Computed values

Crystal, Symmetry, System, Theory, Remark, Result
"Si(100)-(2×1), with one Cl on each dimer atom", -, "surface Si atom (bonded to 3 Si, and to I of the adsorbate; 1.9 Å below the adsorbate-free surface's top heavy atom) beside reacted HfI4 (split into ClHfI3 (with Cl from the slab, with no bond to the surface) and I (on Si)), coverage 0.85 per nm²", r2SCAN on r2SCAN+rVV10 geometries, other products may be lower, "net Bader charge of the silicon atom in the ground state 0.46 e; Bader atomic charge q(Si) in the core-hole final state, hole charge counted -0.94 e"
α-cristobalite SiO2(101) with 4.9 Si-H per nm², -, surface Si atom (bonded to H and 3 O; 0.5 Å below the surface's top heavy atom; one of 4 alike), r2SCAN on r2SCAN+rVV10 geometries, -, "net Bader charge of the silicon atom in the ground state 3.10 e; Bader atomic charge q(Si) in the core-hole final state, hole charge counted 3.05 e"
clean β-Si3N4(0001) surface, -, "surface Si atom (bonded to 3 N, and to O of the adsorbate; 0.1 Å below the adsorbate-free surface's top heavy atom) beside reacted MeOH (split into CH3O (on Si) and H (on N)), adsorbed at a surface density of 0.67 × 10¹⁴ per cm²", r2SCAN on r2SCAN+rVV10 geometries, "the surface is metastable, as it has a lower form; other products may be lower", "net Bader charge of the silicon atom in the ground state 3.12 e; Bader atomic charge q(Si) in the core-hole final state, hole charge counted 3.14 e"
"bare NiSi (010) substrate (Pnma axes, b < a, c)", -, "surface Si atom (bonded to 4 Ni, and to Si of the adsorbate; 0.1 Å above the adsorbate-free surface's top heavy atom) beside reacted SiH(NMe2)3 (split into C6H18N3Si (on Si) and H (on Ni)), adsorbed at a surface density of 0.89 × 10¹⁴ per cm²", r2SCAN on r2SCAN+rVV10 geometries, "the thin slab distorts; the surface is metastable, as it has a lower form; other products may be lower", "net Bader charge of the silicon atom in the ground state 0.55 e; Bader atomic charge q(Si) in the core-hole final state, hole charge counted -0.60 e"
bare a-InGaZnO4 surface, -, "Si atom (bonded to 2 N and 2 C) of intact adsorbed SiMe2(NMe2)2, adsorbed at a surface density of 0.86 × 10¹⁴ per cm²", r2SCAN on r2SCAN+rVV10 geometries, "one small patch, and a learned potential made the glass", "net Bader charge of the silicon atom in the ground state 2.90 e; Bader atomic charge q(Si) in the core-hole final state, hole charge counted 2.26 e; Bader electrons gained by the adsorbate upon core-hole creation (overestimates the charge transfer) 0.16"
C, Fd-3m, "Si on C's site at the intrinsic stacking fault on (111), charge 0", r2SCAN (VASP), -, "Q_Bader(Si), site nearest the fault plane 2.9 e; distance from Si on the site closest to the fault plane to its nearest C neighbor 1.728 angstrom; off-center displacement of Si at the site closest to the fault plane 0.00 angstrom; silicon Bader net charge away from the fault (bulk-like site) 2.9 e; shortest Si–C bond length far from the fault 1.722 angstrom; Si off-site displacement (far from the fault plane) 0.00 angstrom"
4H-SiC, -, "chlorine–oxygen defect pair (Cl(C)–O(i)), 4H structure, charge state +1, at the carbon site coordinated by 4 silicon atoms at 1.89 Å", r2SCAN, -, 2-atom average of the Si net atomic charge (Bader) at 1.9 Å from the defect center 2.82 e; net atomic charge from Bader analysis for one Si atom 2.6 Å from the center of the defect 2.75 e; net atomic charge from Bader analysis for one Si atom 2.7 Å from the center of the defect 2.75 e; net atomic charge from Bader analysis for one Si atom 2.9 Å from the center of the defect 2.71 e; 5-atom average of the C net atomic charge (Bader) at 3.0 Å from the defect center -2.72 e; 2-atom average of the C net atomic charge (Bader) at 3.1 Å from the defect center -2.71 e
"bare CoSi2(111), ending in a Si-Co-Si trilayer", -, "surface Si atom (bonded to 3 Co and 2 Si, and to Al of the adsorbate; level with the adsorbate-free surface's top heavy atom; one of 2 alike) beside reacted AlMe2Cl (split into CH3AlCl (on Co and Si) and CH3 (on Si)), coverage 0.91 per nm²", r2SCAN on r2SCAN+rVV10 geometries, other products may be lower, "net Bader charge of the silicon atom in the ground state 0.28 e; Bader atomic charge q(Si) in the core-hole final state, hole charge counted -0.59 e"